Calculated properties

## amorphous InGaZnO4 (a-InGaZnO4), O atom (bonded to 1 In, 1 Ga and 2 Zn; 2.87 Å from the defect) at an O vacancy (charge 0; the missing O was bonded to 1 In, 1 Ga and 2 Zn; nearest metals Ga at 1.5 Å, Zn at 1.7 Å, In at 2.3 Å, Zn at 2.6 Å and Zn at 3.3 Å)
DFT (r2SCAN) results
remark: not checked against measurements; a learned potential made the glass; with the core hole its sign may differ
initial-state contribution to the O 1s binding energy shift from the average over O atoms in the defect-free film: -0.06 eV
change in the atom's initial-state O 1s binding energy on introducing the defect: 0.07 eV

## a free-standing (100) film of 6 cation layers cut from θ (C2/m) Al2O3, indexed on a 11.8 × 2.9 × 5.6 Å cell, at +2% biaxial strain, bare
one-shot HSE06 on r2SCAN+rVV10 orbitals and geometries results
remark: not checked against measurements
surface energy (mean of both faces, relative to the equally strained crystal): 0.8 J/m^2
energy relative to the bulk α (corundum, R-3c) phase without strain: 198.0 meV per cation
energy of the equally strained crystal that it was cut from relative to the bulk α (corundum, R-3c) phase without strain: 61.8 meV per cation

## Heusler Pd2ZrAl (Fm-3m)
r2SCAN (VASP) results
remark: not checked against measurements; the lattice has imaginary phonons at 295 K in one or more functionals
ρ₀λ figure of merit in the constant-mean-free-path approximation: 11.2 ×10⁻¹⁶ Ω m²

## OH* adlayer on Mo–Si-terminated tetragonal MoSi2(110), 1.25 nm² of surface per periodic cell
r2SCAN+rVV10//rev-vdW-DF2 results
remark: not checked against measurements; at best metastable in rev-vdW-DF2
average formation energy per adsorbate with respect to H2O and H2 gases, 8.0 adsorbates/nm²: -0.75 eV
average formation energy per adsorbate with respect to H2O and H2 gases, 11.2 adsorbates/nm²: -0.74 eV
average formation energy per adsorbate with respect to H2O and H2 gases, 12.8 adsorbates/nm²: -0.70 eV
average formation energy per adsorbate with respect to H2O and H2 gases, 13.6 adsorbates/nm²: -0.63 eV
average formation energy per adsorbate with respect to H2O and H2 gases, 16.8 adsorbates/nm²: -0.37 eV

## gaseous FCO, name: fluoroformyl radical
ωB97X-D3(BJ) results
harmonic wave number ν̃ of vibration 1 of 3 in order of increasing energy: 640 cm^-1
harmonic wave number ν̃ of vibration 2 of 3 in order of increasing energy: 1068 cm^-1
harmonic wave number ν̃ of vibration 3 of 3 in order of increasing energy: 1952 cm^-1

## gas-phase electron-impact dissociative ionization e + RuBr2(CO)3 → RuBr2(CO)2⁺ + CO + 2e
B2GP-PLYP-D3(BJ)//ωB97X-D3(BJ) results
remark: not checked against measurements; a ground state's spin is unsure
0 K thermochemical threshold energy: 10.40 eV

## clean Ru(0001) surface, reaction Ru(EtCp)(NC4H4) → Ru(EtCp)* + NC4H4* (Ru(EtCp)(NC4H4) = (ethylcyclopentadienyl)(pyrrolyl)ruthenium) at a full inhibitor layer of butanethiol (bound by BuSH → C4H9S* + ½ H2; 5.7 per nm²), 1.57 nm² supercell, gas pressure 10 Pa
transition-state theory on r2SCAN+rVV10 results
remark: not checked against measurements; from a constrained structure, not a true saddle; the inhibitors move aside, over an unknown barrier; with estimated vibrations
log10 of the pre-exponential factor for the reaction from the adsorbed state in s⁻¹ at 250 °C: 12.9
log10 of the forward rate constant from the adsorbed state (s⁻¹) at 250 °C: -41.5

## monoclinic HfO2 (P21/c), N on O's site next to N on O's site, charge +2, spin 1, on the O site with 3 Hf at a mean 2.08 Å and the O site with 3 Hf at a mean 2.08 Å, about C1 symmetry, nucleus: Hf with 6 O at 2.03 to 2.27 Å and 1 N at 2.33 Å, 3.11 Å from the atom with the most spin, mean of 2 alike
DD-PBE0 on HSE06 geometries results
spin-up minus spin-down electron count in the atom's Voronoi cell: 0.038 electrons

## the gas-phase reaction Al(C2H5)2(dmap) → Al(CH3N(CH3)CHCH(CH3)O)(C2H5) + C2H6, dmap: 1-dimethylamino-2-propoxide
ωB97M-V//PBE0-D3(BJ) results
remark: this method missed its lab check on main-group barriers
ΔH‡_298 (single step): 252.4 kJ mol⁻¹

## (010) surface of fluorinated β-Ga2O3, 11.6 F atoms/nm², ligand transfer F* + NbCl5 → Cl* + NbFCl4, which hands Cl to a top Ga atom (originally bonded to 3 F and 2 O), simulation cell with a 1.37 nm² cross-section parallel to the surface
rev-vdW-DF2//r2SCAN+rVV10 results
remark: not checked against measurements; the ligand ends on another atom; the surface is metastable, as it has a lower form
energy of reaction between the separated reactants and the separated products: -0.55 eV
product desorption energy: 0.62 eV

## the gas-phase dissociation WCp(CO)(NO) → W(CO)(NO) + Cp
PBE0-D3(BJ)//ωB97X-D3(BJ) results
remark: not checked against measurements; the double hybrid and the other functionals disagree; a ground state's spin is unsure
energy required to break the bond at T = 0 K: 4.99 eV

## a-SiO2 (4.1 OH/nm²), reaction [C4H9O3P]H* + RuCp2 → [C4H9O3P]Ru(C5H5)* + CpH (RuCp2 = bis(cyclopentadienyl)ruthenium) at a full inhibitor layer of butylphosphonic acid (bound by BuPO3H2 + OH* → PC4H10O3* + H2O; 3.4 per nm²), less one molecule per cell,, 1.45 nm² supercell, gas pressure 10 Pa
transition-state theory on optB88-vdW//r2SCAN+rVV10 results
remark: not checked against measurements; one patch of a glass that a learned potential made; the slab has a lower form; with estimated vibrations
log10 of the site-normalized net reaction rate in s⁻¹ at 150 °C, with competing channels neglected: -11.8
log10 of the site-normalized net reaction rate in s⁻¹ at 250 °C, with competing channels neglected: -8.6
log10 of the site-normalized net reaction rate in s⁻¹ at 350 °C, with competing channels neglected: -7.1

## Si, Ge_Si–Se_Si, charge +2, atom: Si with 3 Si at 2.35 to 2.36 Å and 1 Se at 2.49 Å, 2.5 Å from the defect
HSE06 ΔSCF on r2SCAN geometries results
remark: such values missed their lab check; one k-point can split like atoms by about 0.3 eV; the frozen core may make Si's shifts 10 to 20% too large
Si 2p core-level shift relative to the perfect crystal: 1.52 eV

## gaseous Mo(C6H6)(CO), name: (benzene)(carbonyl)molybdenum
B2GP-PLYP-D3(BJ)//ωB97X-D3(BJ) results
remark: not checked against measurements; an electronic state is unsure
EA_v: 0.58 eV

## NH2 adsorbed on F-precovered Mo(110) with 7.1 F atoms per nm², 1.12 nm² of surface per periodic cell
r2SCAN+rVV10//rev-vdW-DF2 results
remark: the same calculation in rev-vdW-DF2 missed its lab check on clean surfaces
ΔE_form (ref. NH3(g) and H2(g)): -1.15 eV
shift in adsorption energy vs. the clean surface (positive if weaker): 0.15 eV

## wurtzite AlN with Ca on 25% of the cation sites and Si on 25% of the cation sites, stress-free, one quasi-random Al24Ca12Si12N48 cell, lowest unconstrained path found for polarization reversal in 48 formula units
HSE06 on r2SCAN+rVV10 geometries results
remark: not checked against measurements; the path passes a structure below both polar states
activation barrier for ferroelectric switching: 23.9 meV per formula unit

## beta-N4Si3, Ge_N defect, charge -2, spin 1/2, on the N site with 3 Si at a mean 1.74 Å, about Cs symmetry, nucleus: Si with 4 N at 1.72 to 1.74 Å, 4.54 Å from the atom with the most spin
r2SCAN on HSE06 geometries results
remark: this charge is never the stable one; the isotropic part lacks core polarization
isotropic ²⁹Si hyperfine parameter A_iso: -66.9 MHz
²⁹Si dipolar hyperfine coupling T (A∥ = a_iso + 2T): -3.74 MHz

## O2 on clean In0.5Ga0.5As(110), intact molecule, surface coverage 0.69 nm^-2
r2SCAN+rVV10 results
remark: the alloy is an ordered stand-in; a bond of the surface opens
shortest adsorbate–surface O–In distance: 2.39 Å
shortest adsorbate–surface O–Ga distance: 1.91 Å
shortest adsorbate–surface O–As distance: 1.86 Å
largest Δd(O-O) on adsorption: 0.294 Å

## reaction Sc(N(CH3)2)3(g) + 3 [Al(CH3)2Cl]2(g) + 3 H2(g) → Al3Sc(s) + 3 Al(CH3)Cl2(g) + 3 HCN(g) + 12 CH4(g)
RPBE//rev-vdW-DF2 results
remark: this method missed its lab check, putting depositions too far uphill
reaction energy without zero-point or thermal corrections: -1.04 eV
thermodynamic driving force as ΔG of reaction at 200 °C, each gas at 1 bar: -8.12 eV
thermodynamic driving force as ΔG of reaction at 300 °C, each gas at 1 bar: -9.55 eV
thermodynamic driving force as ΔG of reaction at 400 °C, each gas at 1 bar: -10.95 eV

## SiCl2I2(ads) → SiClI2(ads) + Cl(ads) on Si-terminated Mo3Si(110)
optB88-vdW//rev-vdW-DF2 results
remark: the same calculation in rev-vdW-DF2 missed its lab check; the barrier may be too low, as DFT didn't follow the whole path
activation energy from the adsorbed reactant: 0.37 eV
apparent activation barrier, referenced to the gas-phase reactant: -1.80 eV

## SiH3(ads) on the mixed Ni–Si termination of NiSi(010) (unit cell edges b < a < c)
RPBE//rev-vdW-DF2 results
remark: the same calculation in rev-vdW-DF2 missed its lab check; a pose with a barely broken bond is lower; some starts fell apart, so it may be short-lived
ΔE_form (ref. SiH4(g) and H2(g)): -0.40 eV

## ZrO2:Cd (9.38 cat%) in the monoclinic P21/c phase with compensating V_O on 4.69% of sites, fully relaxed, single Zr29Cd3O61 SQS
hybrid DFT (HSE06) results
mean static dielectric constant at fixed strain: 19.9
smallest principal component of the clamped static dielectric tensor: 17.7
intermediate principal value of the clamped static dielectric tensor: 20.3
largest principal static relative permittivity ε^S: 21.8

## the reaction SiBrCl3* → SiCl3* + Br* on Si-terminated TaSi2(10-12)
harmonic transition-state theory on r2SCAN+rVV10//rev-vdW-DF2 results
remark: the same calculation in rev-vdW-DF2 missed its lab check on barriers
log10(kf/s⁻¹) at 200 °C: 7.5
log10(kf/s⁻¹) at 300 °C: 8.3
log10(kf/s⁻¹) at 400 °C: 9.0
log10(k_rev/s⁻¹) at 300 °C, per site at unit coverages: -2.5
log10 of the reaction probability per incident gas molecule at 300 °C: -4.6

## amorphous gallium zinc oxide with an atomic Ga:Zn ratio of 1:2, Zn atom (neighbours O at 1.95, 2.01, 2.06, 2.09 and 2.30 Å; nearest metal Zn at 2.81 Å; 7.2 Å from the defect) at an O vacancy holding one H (charge 0; as H on metal; the missing O was bonded to 4 Zn; nearest metals Zn at 1.7 Å, Zn at 2.0 Å, Zn at 2.3 Å, Zn at 2.7 Å and Zn at 3.2 Å)
DFT (r2SCAN) results
remark: a learned potential made the glass; it may ionize in a larger cell; this form is never the stable one in HSE06
s contribution to the local spin moment in the PAW sphere: 0.003 electrons
α minus β p-electron population in the atom's PAW sphere: 0.002 electrons
d spin density integrated over the atom's PAW sphere: 0.001 electrons